Relaxed structures from a DFT study of Cu on Zn's site at the perfect screw dislocation in ZnS (F-43m)

They can include metastable forms and reference structures, such as a clean host or a free molecule. Learned potentials proposed many of the starting structures, and made any amorphous part.

The defect in the dipole's cell (CuS288Zn287, net moment 1 μB), relaxed in r2SCAN:
576
Lattice="20.1315 -18.6379 1.9058 19.5898 18.6379 -1.9058 0 0 15.2456" pbc="T T T"
Zn 13.946 9.659 -0.687
Zn 27.183 9.746 -0.746
Zn 24.977 6.635 -0.638
S 24.98 8.968 -0.599
S 13.944 11.985 -0.643
S 22.781 5.846 -0.527
Zn 18.36 6.574 -0.525
S 18.363 8.906 -0.542
Zn 20.557 9.703 -0.512
Zn 16.134 12.77 -0.452
S 20.55 12.034 -0.405
Zn 22.743 12.832 -0.436
S 16.098 15.093 -0.212
S 22.699 15.161 -0.214
Zn 18.276 15.899 -0.149
S 1.88 -0.385 0.158
Zn 37.161 0.344 0.234
Zn 4.059 0.425 0.211
Zn 25.169 -2.679 0.276
S 34.976 -0.459 0.31
Zn 11.924 -2.741 0.399
S 8.472 -0.349 0.406
S 4.03 2.749 0.441
S 29.632 -3.428 0.539
Zn 6.22 3.537 0.616
Zn 32.778 3.473 0.619
S 6.225 5.865 0.666
Zn 29.651 -5.765 0.766
S 32.723 5.806 0.783
S 30.537 2.804 0.92
Zn 8.434 6.613 0.886
Zn 10.633 9.726 0.944
Zn 28.291 6.623 1.029
Zn 9.796 -5.761 1.125
S 10.657 2.682 1.067
S 12.852 5.784 1.122
S 28.289 8.957 1.133
Zn 10.638 0.355 1.159
S 15.057 8.886 1.229
S 7.593 -6.555 1.305
Cu 30.083 0.713 1.329
Zn 12.867 3.447 1.272
Zn 26.086 3.536 1.322
S 26.087 5.864 1.255
Zn 15.056 6.555 1.282
Zn 23.868 9.735 1.322
S 9.81 -3.428 1.359
Zn 31.735 -2.686 1.381
S 17.288 2.682 1.45
S 19.474 5.812 1.388
Zn 21.669 6.609 1.38
S 21.671 8.941 1.387
Zn 17.254 9.671 1.361
S 17.248 12.001 1.449
S 23.863 12.068 1.447
S 23.896 2.747 1.481
Zn 19.481 3.481 1.501
Zn 19.437 12.799 1.513
Zn 5.293 -2.664 1.629
S 15.133 -0.457 1.573
S 28.231 -0.421 1.628
Zn 17.319 0.352 1.663
Zn 23.924 0.423 1.71
S 19.395 15.126 1.732
Zn 21.578 15.933 1.72
S 21.745 -0.386 1.751
S 19.666 -3.51 2.063
Zn 15.259 -2.762 2.076
Zn 21.851 -2.707 2.085
S 5.17 -0.359 2.099
S 38.296 -0.421 2.107
Zn 0.759 0.387 2.084
S 26.27 -3.472 2.242
Zn 33.774 0.33 2.228
Zn 19.746 -15.161 2.314
S 17.519 -6.634 2.347
Zn 19.709 -5.837 2.289
S 13.087 -3.555 2.311
Zn 7.34 0.45 2.314
S 17.553 -15.96 2.361
S 19.741 -12.829 2.425
Zn 21.936 -12.033 2.439
S 21.937 -9.701 2.424
Zn 17.529 -8.963 2.445
S 24.123 -6.58 2.362
Zn 28.462 -2.711 2.368
Zn 15.338 -12.072 2.526
Zn 24.135 -8.912 2.492
Zn 26.324 -5.807 2.475
S 31.554 -0.477 2.468
S 33.822 2.661 2.51
S 7.336 2.767 2.534
S 15.331 -9.743 2.577
Zn 13.108 -5.869 2.552
S 28.562 -9.689 2.681
S 30.758 -6.574 2.722
Zn 31.613 6.595 2.72
S 9.542 5.817 2.821
Zn 10.904 -8.913 2.863
Zn 9.54 3.482 2.927
Zn 29.384 3.561 2.861
S 29.392 5.874 2.928
S 11.739 8.921 2.88
S 10.904 -6.579 2.986
Zn 11.747 6.585 2.999
Zn 32.953 -5.823 3.129
Zn 13.943 9.679 3.11
Zn 27.183 9.748 3.067
S 13.937 12.013 3.138
Zn 6.474 -5.784 3.243
S 11.81 -0.518 3.216
S 13.973 2.653 3.209
S 27.194 2.77 3.222
S 16.166 5.78 3.203
Zn 24.976 6.638 3.173
S 24.98 8.97 3.213
S 32.913 -3.488 3.326
Zn 16.17 3.446 3.334
S 22.78 5.847 3.284
Zn 18.362 6.573 3.286
S 18.365 8.906 3.268
Zn 20.559 9.702 3.299
Zn 8.595 -2.619 3.418
Zn 13.987 0.312 3.429
S 20.594 2.716 3.421
Zn 22.783 3.516 3.382
S 20.553 12.033 3.406
Zn 16.133 12.781 3.351
Zn 22.745 12.832 3.374
S 6.425 -3.447 3.486
Zn 27.142 0.451 3.502
Zn 35.103 -2.751 3.601
S 18.444 -0.418 3.6
Zn 20.628 0.388 3.635
S 16.094 15.106 3.581
S 22.702 15.161 3.595
S 24.992 -0.37 3.654
Zn 18.278 15.903 3.654
Zn 18.552 -2.736 3.947
S 16.373 -3.542 4
S 22.96 -3.484 4.024
S 1.88 -0.386 3.964
Zn 4.059 0.424 4.021
Zn 37.148 0.35 4.029
Zn 25.145 -2.682 4.099
S 34.944 -0.443 4.088
S 20.859 -15.924 4.208
S 20.816 -6.608 4.209
Zn 16.41 -5.865 4.249
Zn 23.01 -5.813 4.247
Zn 11.924 -2.741 4.211
S 8.474 -0.348 4.216
Zn 16.439 -15.193 4.287
Zn 23.049 -15.124 4.255
S 23.047 -12.793 4.347
Zn 18.631 -12.067 4.338
S 18.632 -9.734 4.349
Zn 20.827 -8.939 4.323
S 4.029 2.748 4.251
S 16.433 -12.858 4.418
S 25.248 -9.675 4.415
S 14.219 -6.646 4.447
S 27.447 -6.568 4.414
S 29.657 -3.445 4.378
Zn 6.22 3.535 4.428
Zn 25.245 -12.007 4.463
Zn 14.221 -8.972 4.497
Zn 32.719 3.457 4.455
S 6.224 5.863 4.477
Zn 27.454 -8.905 4.562
Zn 29.651 -5.782 4.594
Zn 30.465 0.378 4.604
S 32.71 5.791 4.598
S 12.012 -9.709 4.739
S 30.506 2.704 4.69
Zn 8.432 6.608 4.698
Zn 10.633 9.712 4.759
Zn 9.796 -5.759 4.938
S 10.658 2.682 4.878
S 12.853 5.784 4.932
Zn 28.28 6.642 4.865
Zn 10.639 0.355 4.97
S 15.054 8.892 5.027
S 28.286 8.971 4.954
S 7.592 -6.553 5.118
Zn 12.868 3.447 5.082
Zn 26.074 3.546 5.133
S 26.08 5.873 5.071
Zn 15.055 6.559 5.087
Zn 23.867 9.736 5.136
S 9.811 -3.427 5.171
S 19.474 5.812 5.2
Zn 21.669 6.61 5.192
S 21.671 8.942 5.2
Zn 17.252 9.674 5.167
Zn 31.79 -2.728 5.276
S 17.288 2.682 5.262
S 23.888 2.749 5.296
Zn 19.481 3.481 5.314
S 17.246 12.005 5.251
S 23.862 12.069 5.261
Zn 19.437 12.801 5.321
Zn 5.296 -2.665 5.44
S 15.133 -0.457 5.385
S 28.32 -0.35 5.367
Zn 17.319 0.352 5.476
Zn 23.903 0.426 5.543
S 19.397 15.128 5.536
Zn 21.581 15.934 5.529
S 21.729 -0.388 5.571
S 19.661 -3.513 5.876
Zn 15.259 -2.762 5.888
Zn 21.844 -2.708 5.901
S 5.172 -0.359 5.907
S 38.292 -0.416 5.9
Zn 0.759 0.388 5.887
S 26.279 -3.455 6.049
Zn 19.744 -15.161 6.125
Zn 19.706 -5.84 6.102
S 13.087 -3.554 6.123
Zn 28.452 -2.631 6.144
Zn 33.843 0.315 6.072
Zn 7.341 0.449 6.124
S 17.549 -15.958 6.172
S 19.741 -12.829 6.237
S 21.939 -9.699 6.236
S 17.516 -6.638 6.159
S 24.129 -6.575 6.174
Zn 15.327 -12.083 6.341
Zn 21.936 -12.032 6.25
Zn 17.524 -8.968 6.257
Zn 24.137 -8.908 6.304
Zn 26.331 -5.792 6.289
S 31.672 -0.522 6.301
S 33.828 2.656 6.319
S 7.336 2.766 6.344
S 15.326 -9.751 6.389
Zn 13.108 -5.869 6.364
S 28.56 -9.695 6.494
S 30.764 -6.592 6.539
Zn 31.605 6.586 6.535
Zn 29.388 3.498 6.64
S 9.541 5.813 6.633
Zn 10.904 -8.911 6.677
Zn 9.54 3.479 6.739
S 29.397 5.831 6.727
S 11.74 8.91 6.693
S 10.904 -6.577 6.798
Zn 11.747 6.576 6.811
Zn 13.949 9.653 6.925
Zn 27.181 9.753 6.888
Zn 32.968 -5.872 6.954
S 11.81 -0.518 7.028
S 13.973 2.653 7.021
S 27.19 2.77 7.025
S 16.164 5.782 7.011
Zn 24.972 6.641 6.991
S 24.978 8.973 7.028
S 13.953 11.978 6.958
Zn 6.473 -5.784 7.056
Zn 16.17 3.448 7.144
S 22.777 5.849 7.099
Zn 18.36 6.576 7.097
S 18.361 8.909 7.078
Zn 20.556 9.704 7.111
S 32.95 -3.557 7.168
Zn 8.593 -2.619 7.231
Zn 13.987 0.312 7.241
S 20.592 2.716 7.235
Zn 22.781 3.519 7.199
S 20.547 12.036 7.218
Zn 16.141 12.768 7.165
Zn 22.741 12.833 7.187
S 6.424 -3.447 7.3
Zn 27.195 0.452 7.269
Zn 35.122 -2.763 7.42
S 18.441 -0.419 7.415
S 16.116 15.091 7.394
S 22.697 15.163 7.409
S 25.026 -0.361 7.454
Zn 20.623 0.389 7.456
Zn 18.292 15.901 7.466
S 16.371 -3.544 7.813
S 22.966 -3.479 7.835
Zn 18.55 -2.737 7.761
S 1.884 -0.384 7.767
Zn 4.063 0.425 7.829
Zn 37.185 0.352 7.846
Zn 25.153 -2.671 7.908
S 35.004 -0.458 7.913
S 20.859 -15.923 8.018
S 20.819 -6.605 8.02
Zn 11.924 -2.741 8.023
S 8.472 -0.349 8.029
Zn 16.436 -15.191 8.102
Zn 23.05 -15.123 8.066
Zn 18.63 -12.065 8.15
Zn 20.828 -8.937 8.134
Zn 16.409 -5.867 8.061
Zn 23.012 -5.809 8.058
S 4.031 2.749 8.061
S 16.433 -12.857 8.23
S 23.048 -12.793 8.158
S 18.632 -9.733 8.16
S 25.25 -9.673 8.226
S 27.453 -6.564 8.223
S 29.668 -3.436 8.162
Zn 6.221 3.535 8.238
Zn 25.245 -12.005 8.274
Zn 14.219 -8.977 8.308
S 14.218 -6.65 8.258
Zn 32.726 3.446 8.264
S 6.224 5.863 8.288
Zn 27.455 -8.901 8.372
Zn 29.657 -5.769 8.398
Zn 30.494 0.36 8.373
S 32.711 5.785 8.409
S 30.515 2.686 8.485
Zn 8.432 6.608 8.509
S 12.01 -9.717 8.551
Zn 10.632 9.711 8.568
S 10.657 2.68 8.69
S 12.852 5.781 8.745
Zn 28.291 6.618 8.665
Zn 9.796 -5.759 8.75
Zn 10.638 0.354 8.782
S 15.055 8.882 8.848
S 28.289 8.953 8.762
S 7.591 -6.55 8.933
Zn 12.867 3.445 8.895
Zn 26.081 3.539 8.944
S 26.084 5.867 8.881
Zn 15.056 6.552 8.902
Zn 23.865 9.737 8.949
S 9.81 -3.427 8.983
S 19.472 5.814 9.012
Zn 21.667 6.611 9.006
S 21.668 8.943 9.011
Zn 17.251 9.672 8.982
Zn 31.799 -2.729 9.077
S 17.287 2.683 9.074
S 23.893 2.748 9.108
Zn 19.48 3.482 9.128
S 17.244 12.001 9.072
S 23.86 12.07 9.073
Zn 19.434 12.801 9.137
S 15.133 -0.457 9.198
S 28.339 -0.357 9.157
Zn 5.292 -2.665 9.253
Zn 17.318 0.353 9.291
Zn 23.926 0.423 9.345
Zn 21.576 15.935 9.345
S 21.745 -0.385 9.381
S 19.393 15.128 9.359
S 19.665 -3.511 9.688
Zn 15.259 -2.762 9.7
Zn 21.849 -2.706 9.712
S 5.168 -0.358 9.72
S 38.326 -0.418 9.711
Zn 0.783 0.392 9.699
Zn 19.749 -15.157 9.938
Zn 19.708 -5.839 9.913
S 13.087 -3.556 9.934
S 26.289 -3.453 9.853
Zn 28.473 -2.642 9.943
Zn 33.859 0.302 9.873
Zn 7.338 0.448 9.937
S 17.557 -15.956 9.982
S 19.743 -12.826 10.048
S 21.94 -9.697 10.047
S 17.518 -6.637 9.97
S 24.132 -6.573 9.984
Zn 21.938 -12.029 10.062
Zn 17.524 -8.967 10.069
Zn 24.138 -8.905 10.115
Zn 26.334 -5.789 10.096
S 31.697 -0.534 10.07
S 33.834 2.647 10.13
Zn 15.326 -12.084 10.154
S 15.326 -9.752 10.2
Zn 13.107 -5.871 10.176
S 7.335 2.766 10.156
S 28.56 -9.696 10.304
S 30.766 -6.595 10.344
Zn 31.608 6.581 10.344
Zn 29.402 3.478 10.441
S 9.541 5.813 10.444
Zn 10.903 -8.916 10.489
Zn 9.539 3.479 10.55
S 29.403 5.815 10.535
S 11.738 8.911 10.506
S 10.903 -6.582 10.609
Zn 11.746 6.578 10.623
Zn 13.947 9.653 10.742
Zn 27.183 9.744 10.693
Zn 32.974 -5.895 10.761
S 11.809 -0.519 10.84
S 13.971 2.652 10.834
S 27.201 2.761 10.834
S 16.163 5.78 10.827
Zn 24.977 6.636 10.801
S 24.979 8.969 10.838
S 13.946 11.977 10.782
Zn 6.47 -5.783 10.87
S 32.98 -3.586 10.949
S 22.78 5.847 10.909
Zn 18.359 6.575 10.91
S 18.36 8.907 10.892
Zn 20.555 9.704 10.923
Zn 8.592 -2.619 11.042
S 20.597 2.717 11.047
Zn 16.168 3.447 10.957
Zn 22.787 3.516 11.01
S 20.548 12.035 11.031
Zn 16.133 12.771 10.982
Zn 22.74 12.833 10.999
S 6.422 -3.446 11.112
Zn 13.985 0.311 11.053
Zn 27.221 0.439 11.065
Zn 35.141 -2.767 11.225
S 18.449 -0.417 11.227
S 16.098 15.093 11.225
S 22.697 15.162 11.222
S 25.044 -0.363 11.263
Zn 20.635 0.389 11.265
Zn 18.274 15.902 11.287
S 16.374 -3.543 11.624
S 22.973 -3.478 11.645
Zn 18.553 -2.735 11.572
S 1.882 -0.384 11.59
Zn 4.061 0.425 11.645
Zn 37.216 0.355 11.647
Zn 25.162 -2.674 11.714
S 35.051 -0.464 11.697
S 20.867 -15.92 11.828
S 20.821 -6.604 11.831
Zn 11.923 -2.742 11.834
S 8.471 -0.349 11.841
Zn 16.439 -15.195 11.913
Zn 23.055 -15.12 11.877
Zn 20.829 -8.935 11.946
Zn 16.409 -5.866 11.872
Zn 23.015 -5.807 11.868
S 4.031 2.749 11.874
S 16.435 -12.858 12.041
S 23.05 -12.79 11.969
Zn 18.631 -12.064 11.961
S 18.633 -9.731 11.972
S 25.25 -9.672 12.037
S 27.452 -6.565 12.031
S 29.68 -3.442 11.955
Zn 25.247 -12.003 12.086
Zn 14.218 -8.978 12.12
S 14.219 -6.651 12.07
Zn 32.737 3.442 12.075
Zn 6.221 3.536 12.05
S 6.224 5.863 12.1
Zn 27.455 -8.9 12.182
Zn 29.655 -5.766 12.199
Zn 30.544 0.348 12.228
S 32.715 5.782 12.22
S 30.526 2.676 12.299
Zn 8.432 6.609 12.32
S 12.01 -9.721 12.362
Zn 10.629 9.716 12.379
S 10.656 2.681 12.501
Zn 28.297 6.613 12.468
Zn 9.795 -5.761 12.56
Zn 10.637 0.354 12.593
S 12.851 5.783 12.558
S 28.291 8.948 12.57
S 7.592 -6.557 12.742
Zn 12.866 3.446 12.706
S 26.09 5.861 12.692
Zn 15.055 6.554 12.716
S 15.054 8.884 12.665
S 9.809 -3.429 12.794
Zn 31.867 -2.729 12.823
Zn 26.094 3.532 12.752
S 19.473 5.813 12.823
Zn 21.667 6.61 12.815
S 21.669 8.942 12.822
Zn 17.251 9.671 12.795
Zn 23.866 9.735 12.759
S 17.288 2.682 12.885
S 23.904 2.746 12.92
Zn 19.48 3.482 12.937
S 17.244 12 12.885
S 23.861 12.068 12.883
Zn 19.434 12.8 12.949
S 15.133 -0.457 13.008
S 28.361 -0.35 12.972
Zn 5.291 -2.664 13.065
Zn 17.319 0.352 13.099
S 21.758 -0.384 13.193
Zn 23.942 0.421 13.152
S 19.392 15.127 13.17
Zn 21.575 15.934 13.157
S 19.669 -3.51 13.498
Zn 15.259 -2.762 13.511
Zn 21.855 -2.705 13.521
S 5.169 -0.358 13.534
S 38.304 -0.418 13.544
Zn 0.766 0.388 13.52
Zn 33.876 0.263 13.637
Zn 19.755 -15.154 13.748
Zn 19.709 -5.837 13.723
S 13.087 -3.556 13.745
S 26.3 -3.45 13.662
Zn 28.485 -2.626 13.721
Zn 7.339 0.449 13.749
S 17.566 -15.954 13.792
S 17.519 -6.636 13.781
S 24.134 -6.57 13.795
S 31.789 -0.64 13.795
S 19.746 -12.823 13.858
Zn 21.941 -12.027 13.873
S 21.942 -9.695 13.858
Zn 17.525 -8.967 13.88
Zn 24.139 -8.904 13.926
Zn 26.336 -5.787 13.904
S 33.84 2.629 13.935
Zn 15.328 -12.084 13.964
S 15.327 -9.752 14.012
Zn 13.107 -5.871 13.986
S 7.335 2.767 13.968
S 28.558 -9.695 14.115
Zn 31.611 6.588 14.15
S 30.757 -6.59 14.156
Zn 29.412 3.476 14.239
Zn 10.904 -8.916 14.297
S 9.541 5.816 14.256
S 29.407 5.817 14.346
S 11.738 8.917 14.317
S 10.903 -6.582 14.419
Zn 9.539 3.481 14.362
Zn 11.746 6.582 14.435
Zn 32.965 -5.889 14.585
S 13.972 2.653 14.645
S 16.164 5.78 14.639
Zn 6.472 -5.784 14.678
S 11.809 -0.519 14.651
S 27.215 2.761 14.655
S 32.946 -3.588 14.799
Zn 16.169 3.447 14.768
Zn 22.786 3.516 14.816
S 6.423 -3.447 14.922
Zn 8.593 -2.619 14.853
Zn 13.986 0.312 14.863
Zn 27.242 0.442 14.858
S 20.596 2.717 14.855
S 18.446 -0.417 15.034
Zn 35.097 -2.77 15.057
S 25.062 -0.361 15.082
Zn 20.63 0.389 15.069
S 16.374 -3.542 15.435
Zn 18.553 -2.736 15.381
S 22.977 -3.476 15.456
S 20.863 -15.922 15.642
S 20.821 -6.603 15.642
Zn 16.438 -15.197 15.719
Zn 23.052 -15.122 15.69
Zn 16.41 -5.865 15.683
Zn 23.015 -5.808 15.678
S 23.049 -12.792 15.781
Zn 18.633 -12.065 15.771
S 18.634 -9.731 15.783
S 25.25 -9.673 15.849
Zn 20.829 -8.935 15.756
S 27.448 -6.564 15.844
S 16.437 -12.86 15.851
Zn 25.247 -12.004 15.897
Zn 14.22 -8.975 15.93
S 14.219 -6.648 15.88
Zn 27.455 -8.9 15.993
S 12.011 -9.716 16.172
